DFT results

1. Zr(NEtMe)4 adsorbed on Ge(100)-(2×1), with one H on each dimer atom, adsorbed as the whole molecule, 0.39 per square nanometre: r2SCAN+rVV10 (remark: not checked against measurements) adsorption energy (negative if bound) -0.74 eV
2. Hf(NEtMe)4 adsorbed on bare β-Si3N4(0001), adsorbed as the whole molecule, 0.67 per square nanometre: RPBE-D3//r2SCAN+rVV10 (remark: not checked against measurements; partly dissociated, with a bond stretched by over 18%; the surface is metastable, as it has a lower form) adsorption energy (negative if bound) -6.96 eV
3. Al(CH3)2Cl adsorbed on Al-terminated RuAl(100) precovered with 11.2 CO per nm², 1.07 nm² cell: rev-vdW-DF2 (remark: this method missed its lab check on clean surfaces) adsorption energy E_ads (negative = bound) -0.31 eV
4. N₂H₄ adsorbed on the Mo(110) surface precovered with 3.6 × 10^14 PF₃/cm², cell cross-section 1.12 nm^2: r2SCAN+rVV10//rev-vdW-DF2 (remark: the same calculation in rev-vdW-DF2 missed its lab check on clean surfaces) adsorption energy E_ads (negative = bound) -2.53 eV, adsorption energy penalty vs. the clean surface (positive = weaker binding) -0.66 eV